1. K2NiF4-type Sr2VO4, +1.5% (110) biaxial strain, out-of-plane dimension fixed: PBEsol density of states within about 0.2 eV of the Fermi energy 0.337 states/eV per atom, spin polarization ratio near the Fermi energy 83.08 %, maximum spin magnetic moment on a single atom 0.598 Bohr magnetons, strain energy Es 5.731 meV per atom, avg. in-plane stress (+ = tension) 4.703 GPa